formula, space group, theory, cohesive energy [eV atom⁻¹]
rhombohedral ordered Ca0.5Sr0.5S0.5Te0.5, R3m, AFQMC, 4.375